The (331) face of cobalt disilicide (fluorite structure, unreconstructed, stoichiometric, vicinal to (111), terraces terminated by a complete Si-Co-Si trilayer, most stable edge termination in PBEsol at mid-range chemical potentials, lowest-coordinated atom 6-fold Co) was studied in DFT-PBEsol (remark: not checked against measurements), where its work function equals 4.95 eV. Within DFT (r2SCAN), o-Hf₀.₅Zr₀.₅O₂ (Pca2₁, polar) with 6.25% of O sites vacant and uncompensated (no applied stress, one SQS realization with cell contents Hf₁₆Zr₁₆O₆₀) (remark: not checked against measurements) is found to have a mean static permittivity (at fixed strain) of 23.5, a mean optical permittivity of 5.72, a static permittivity along the long axis a (at fixed strain) of 21.0, a static permittivity along b (at fixed strain) of 25.4 and a static permittivity along the polar axis c (at fixed strain) of 24.2. Within B3LYP-D4/C-PCM, the transition state in the aqueous oxidation of the Si-H bond of Si(SiH3)3-H (a cluster model of silicon) by peracetic acid with HF (3 further explicit waters, etchant at 1 mol/L, its parts already together, one-step oxidation; at this point: Si-O forms, H-O forms, Si-H breaks, O-O breaks and 4 H transfers) is found to have a Si-H distance (bond to the leaving group) of 1.597 Å, a magnitude of the imaginary frequency of 806 cm-1, a Si-O distance (forming bond) of 2.846 Å and an angle between the forming bond and the bond to the leaving group of 15 degrees. A P atom occupying a Si lattice site complexed with a B atom occupying a Si lattice site (P_Si–B_Si) in alpha-quartz silica (charge +1, spin 1/2, about C1 symmetry, nucleus: P with 4 O at 1.51 to 1.54 Å, part of the defect, 3.87 Å from the atom with the most spin) was studied in PBEsol on HSE06 geometries, where its net spin on the atom (in its Voronoi cell) equals 0.000 electrons. Within CCSD(T)//ωB97X-D3(BJ), the AlCl₂⁺ + SH⁻ channel in the electron-impact ion-pair dissociation of gas-phase AlCl₂(SH) (remark: not checked against measurements) is found to have a thermochemical threshold energy at 0 K of 9.58 eV. Within r²SCAN+rVV10, AlN (wurtzite), La content 8.33% of cation sites ((0001) film under 0% biaxial strain, one quasirandom Al₄₄La₄N₄₈ supercell, lowest of the unconstrained polarization-reversal paths found, 48 f.u. reversed) (remark: not checked against measurements) is found to have a switching barrier of 58.6 meV per formula unit. dissociative electron attachment to gas-phase InCl₂(PH₃) yielding InCl(PH₃)⁻ + Cl was studied in PBE0-D3(BJ)//ωB97X-D3(BJ) (remark: not checked against measurements), where its thermochemical threshold energy at 0 K equals 1.75 eV. the dissociation of Al(CH₃)₂Cl* into Al(CH₃)₂* and Cl* on the Al-terminated θ-CuAl₂(001) surface precovered with 21.9 Cu atoms/nm² (1.46 nm² surface supercell) was studied in r²SCAN+rVV10//rev-vdW-DF2 (remark: the same calculation in rev-vdW-DF2 missed its lab check on clean surfaces' barriers; the surface itself rearranges; the layer rearranges into a lower form than its reference; an adsorbed state may be short-lived; the layer has a lower arrangement that the search missed; the barrier may be too high, as the path starts above the reactants' lowest state; counts from the reactant's rearranged layer; the top may be too high, as its layer is in a higher form than the reactant's; the layer is metastable), where its reverse activation barrier from the separately adsorbed products equals 0.53 eV. HF₂⁻-induced Si–Si cleavage of Si(SiH₃)₂F-SiH₃ in water (cluster model for Si) (3 additional explicit water molecules, 1 M etchant, associative mechanism) was studied in r²SCAN-D4/SMD//B3LYP-D4 (remark: this method missed its lab check; the change with temperature is unreliable; B3LYP-D4 and ωB97M-V disagree, so the saddle may be misplaced), where its log10 of the Eyring rate per bond in s⁻¹ (80 °C, 1 mol/L of etchant) equals 0.4. the second transition state in the aqueous cleavage of the Si-O bond of Si(OH)3-OSi(OH)3 (a cluster model of SiO2) by water (no further explicit waters, etchant at 1 mol/L, associative path; at this point: Si-O breaks and H transfer) was studied in B3LYP-D4/C-PCM, where its Si-O distance (bond to the leaving group) equals 2.299 Å and its magnitude of the imaginary frequency equals 186 cm-1. F on O's site next to N on O's site in monoclinic HfO2 (space group P21/c) (charge -1, spin 1/2, on the O site with 4 Hf at a mean 2.20 Å and the O site with 3 Hf at a mean 2.08 Å, about C1 symmetry, nucleus: N with 4 Hf at 2.11 to 2.19 Å, part of the defect, 4.56 Å from the atom with the most spin) was studied in PBEsol on HSE06 geometries, where its isotropic ¹⁴N hyperfine coupling a equals 0.21 MHz, its axial ¹⁴N hyperfine coupling b (A∥ = a + 2b) equals 0.11 MHz, its quadrupole coupling eQVzz/h of ¹⁴N equals 0.44 MHz and its net spin on the atom (in its Voronoi cell) equals 0.002 electrons. Within transition-state theory with Eckart tunneling on ωB97M-V//ωB97X-D3(BJ), the gas-phase addition pathway from MoO₂Br₂ + CH₃OH to MoO(CH₃O)(OH)Br₂ (remark: not checked against measurements; may be far slower at low pressure) is found to have a log10 of the reaction probability per collision (100 °C, high-pressure limit) of -14.8, a log10 of the reaction probability per collision (200 °C, high-pressure limit) of -12.9, a log10 of the reaction probability per collision (300 °C, high-pressure limit) of -11.6 and a log10 of the reaction probability per collision (400 °C, high-pressure limit) of -10.7. Within hybrid DFT (HSE06), an Ir atom occupying a Ga lattice site (Ir_Ga) in gallium nitride (chemical potentials referenced to the elemental phases) (remark: a hybrid suits this metal reservoir poorly; not checked against measurements) is found to have a formation energy with Fermi level in mid gap of 5.31 eV, a most stable charge with Fermi level in mid gap of 1 e, a formation energy with Fermi level at valence band top (charge +2) of 2.34 eV, a formation energy with Fermi level at valence band top (charge +1) of 3.70 eV, a formation energy with Fermi level at valence band top (charge 0) of 5.63 eV and a formation energy with Fermi level at valence band top (charge -1) of 8.19 eV. two-step (AB) thermal ALD of Mo on single-crystal Mo(321), A = MoF₆, B = HCOOH (doses: 10 Pa for 2 s then 100 Pa for 10 s, with 5 s purges) was studied in a mean-field microkinetic model on RPBE//rev-vdW-DF2 (worse than guessing on published processes) (remark: this model missed its lab check; every site acts as a step edge in the model; etching; that may be false, as this functional puts deposition too far uphill), where its net Mo growth per cycle (300 °C) equals -1.0 atoms/nm² and its net Mo growth per cycle (400 °C) equals -48000 atoms/nm². Within RPBE on r²SCAN geometries, Cu at an Ti site in a-TiN (site-averaged) (remark: not checked against measurements; a learned potential made the glass; only 2 sites gave a value; sites were chosen for an easy hop of the host's atom) is found to have a barrier to hop into a neighbouring Ti vacancy of 0.16 eV and an activation energy of the vacancy hop relative to Ti's own (barrier difference less binding) of -0.77 eV. the Σ11 [1-10] (441)_1/(-2-25)_2 asymmetric tilt boundary in an fcc Au bicrystal was studied in DFT (r2SCAN) (remark: not checked against measurements), where its work of cleaving the perfect crystal on the boundary's planes equals 2.08 J/m².